Computed values

A Zn atom (bonded to 4 O; 3.34 Å from the defect) at an O vacancy holding one H (charge +1; as H on metal; the missing O was bonded to 1 Ga and 2 Zn; nearest metals Ga at 1.7 Å, Zn at 1.8 Å, Zn at 2.4 Å, Zn at 3.3 Å and Zn at 3.4 Å) in low-density a-InGaZnO₄ (ρ = 5.53 g/cm³) was studied in HSE06 on r2SCAN geometries (remark: such values missed their lab check; a learned potential made the glass), where its C_Q(⁶⁷Zn) equals -30.2 MHz.